When ZrO₂:Si (Pca2₁, Si on 6.25% of cation sites) ((001) film at -3% biaxial strain, one quasi-random Zr30Si2O64 cell, uniform polarization reversal through the tetragonal structure) is calculated with r²SCAN (remark: not checked against measurements; the tetragonal structure is distorted), the energy barrier to polarisation reversal, ΔE_b is 70.6 meV per formula unit, the energy of the switched state relative to the initial state, with the dopant sites unchanged is 14.4 meV per formula unit and the P_s = ΔP/2 along the c axis is 56.6 μC/cm².